{"formula": "amorphous InGaZnO4 surface with 6.9 OH groups per nm²", "case": "band of the Ga-O stretch of OH bonded to Ga (mixed with the Al-C stretch of CH3 bonded to Al; the higher in wavenumber of 2 such; 2 modes per cell) at the reacting site after the step O-H* + O-AlMe2* → (O)2AlMe* + CH4 (earlier: AlMe3 monomer binds at O-H and loses Me as CH4), 1.2 nm² cell", "xc": "GGA-PBEsol", "remark": "such values missed their lab check in r2SCAN+rVV10; one small patch, and a learned potential made the glass; another conformer than in r2SCAN+rVV10; the product may have lower forms", "intensity-weighted mean harmonic frequency [cm⁻¹]": 677}
{"formula": "Rh(acac)3 adsorbed on Rh(211) precovered with 5.6 NH per nm²", "case": "1.78 nm² cell, acac: acetylacetonate", "xc": "rev-vdW-DF2", "remark": "this method missed its lab check on clean surfaces; it binds differently on the clean surface", "adsorption energy penalty vs. the clean surface (positive = weaker binding) [eV]": 1.46}
{"formula": "single F atom inserted into amorphous Ta50C25N25", "case": "in one cell, at the most stable site, with nearby atoms Ta 2.12, Ta 2.16, Ta 2.52 Å away, without zero-point energy", "xc": "RPBE on rescaled r2SCAN geometries", "remark": "not checked against measurements; a site's energy may be too low, if the glass itself settled; a most stable site has a host atom moved to another place, and a lower one may have been missed; a learned potential made the glass", "absorption energy per atom at the most stable site relative to F2 gas [eV]": -3.54}
{"formula": "ZrB2", "sg": "P6/mmm, No. 191", "case": "platinum diffusion via vacancies, on Zr's site, paired with a vacancy of Zr, rich limits set by the pure elements or spontaneous vacancies, ignoring other compounds", "xc": "optB86b-vdW on r2SCAN geometries", "remark": "the same calculation in r2SCAN missed its lab check; may not be converged with the cell's size; an upper bound; diffusion in real samples may be far faster", "E_a for diffusion, equilibrium c_v, Zr-rich [eV]": 9.39, "E_a for diffusion, equilibrium c_v, B-rich [eV]": 6.23}
{"formula": "a free-standing (101) film of 6 cation layers cut from tetragonal (P42/nmc) Hf0.5Zr0.5O2", "case": "indexed on a 3.6 × 3.6 × 5.2 Å cell, Hf and Zr in alternate planes, 1×2 cell, bare, doped with 2 Y for Hf and 1 O vacancy per 90 Å² cell, dopants in the middle layers", "xc": "LDA on r2SCAN+rVV10 geometries", "remark": "not checked against measurements", "dissolution energy of bixbyite Y2O3 with displaced host cations forming monoclinic HfO2 [eV per Y]": -0.128}
{"formula": "zircon-type HfSiO4", "case": "La(Hf)-V(O), charge -1, atom: O with 1 Si at 1.60 Å, 1 Hf at 2.16 Å and 1 La at 2.35 Å, 2.4 Å from the defect", "xc": "PBEsol ΔSCF on r2SCAN geometries", "remark": "such values missed their lab check", "ΔE_B(O 1s) relative to the perfect crystal [eV]": -0.71}
{"formula": "molybdenite (MoS2)", "sg": "P63/mmc, No. 194", "case": "C(S)-Re(Mo), 2H polytype, at the measured lattice, charge +1, Cs symmetry, local vibrational mode: the highest of 3", "xc": "r2SCAN meta-GGA", "harmonic isotopic shift Δν relative to ¹²C on ¹³C labeling of the defect's C atom [cm⁻¹]": -23.3}
{"formula": "amorphous InZnO_x (In/Zn = 1/2)", "case": "O atom (of those within 4 Å) whose 1s level changes most at an O vacancy holding one H (charge -1; with two electrons trapped on metals)", "xc": "HSE06 ΔSCF on r2SCAN geometries", "remark": "not checked against measurements; a learned potential made the glass; without the cell's charged background, about 0.2 eV higher per unit of positive charge; most sites may ionize in a larger cell; some sites include a lasting rearrangement of the glass; most sites are probably less stable than at charge +1", "O 1s BE shift vs. the defect-free film's O mean (average of 24 sites) [eV]": -0.25, "ΔBE(O 1s) relative to the O mean in the defect-free film (min of 24 sites) [eV]": -1.13, "O 1s binding energy minus its mean over O atoms in the defect-free film, highest of 24 sites [eV]": 0.49, "ΔBE(O 1s) vs. the defect-free film's O mean, avg. of the 3 sites bonded to 2 In + 1 Zn [eV]": -0.77, "ΔBE(O 1s) vs. the defect-free film's O mean, avg. of the 7 sites bonded to 2 In + 2 Zn [eV]": 0.05, "ΔBE(O 1s) vs. the defect-free film's O mean, avg. of the 6 sites bonded to 1 In + 3 Zn [eV]": -0.16}
{"formula": "pristine AlN(10-10)", "case": "Si atom (in Cl3Si; bonded to 3 Cl, and to N of the surface) of the adsorbed product of the step Si2Cl6 → SiCl3* + SiCl3* (SiCl3 = trichlorosilyl), coverage 1.08 per nm²", "xc": "PBEsol ΔSCF on r2SCAN+rVV10 geometries", "remark": "its lab check passed, but had no case like this; the product may have lower forms", "E_B(Si 2p3/2) (adsorbate-free surface E_vac = 0, calibrated to one experimental line) [eV]": 108.14}
{"formula": "Ge-terminated Si(001)-(2×1), clean apart from the reaction site, with Ge as the top atomic layer", "case": "reaction SiHCl2* → SiHCl* + Cl* (decomposition of an adsorbed fragment; the group's Cl moves to a surface Ge atom that is three or more bonds from its site, and its Si atom bonds to a surface Ge atom that is two bonds from its site) at the two atoms of one dimer (Ge-SiHCl2 and Ge-H), 2.36 nm² cell", "xc": "transition-state theory on HSE06-D3(BJ)//r2SCAN+rVV10", "remark": "r2SCAN+rVV10 missed its lab check on barriers; the reference surface relaxed to a lower form", "log10 of the rate coefficient for crossing the barrier, in s⁻¹, at 400 °C": 6.3, "log10 of the rate coefficient for crossing the barrier, in s⁻¹, at 600 °C": 7.7}
{"formula": "gaseous Ti(NEtMe)4", "case": "name: tetrakis(ethylmethylamido)titanium", "xc": "binary-encounter-Bethe (BEB) theory on G0W0 levels//ωB97X-D3(BJ)", "remark": "not checked against measurements", "peak total electron-impact ionisation cross-section [Å²]": 52.2, "electron energy at which the ionization cross section peaks [eV]": 72}
{"formula": "amorphous In-Ga oxide (In:Ga = 1:2)", "case": "O atom (neighbours Ga at 1.84 Å (which has 4 O), Ga at 1.91 Å (4 O), Ga at 1.94 Å (3 O); 2.43 Å from the defect) at an O vacancy (charge 0; the missing O was bonded to 2 In and 1 Ga; nearest metals Ga at 1.4 Å, In at 2.1 Å, In at 2.5 Å, Ga at 2.9 Å and Ga at 3.3 Å), 1 eV broadening, energy scale calibrated to ZnO's measured peak", "xc": "LAK with a full core hole on r2SCAN geometries", "remark": "not checked against measurements; a learned potential made the glass", "O K-edge absorption cross section at the 1st of 3 peaks [Mb]": 1.21, "O K-edge XAS intensity at the top of peak 2 of 3 (as a cross section) [Mb]": 1.02, "O K-edge XANES peak cross-section (peak 3 of 3) [Mb]": 0.48}